{"compound": "Ag4Zn5Al2", "space_group": "P2/m", "method": "DFT-r2SCAN", "formation energy [eV/atom]": 0.03}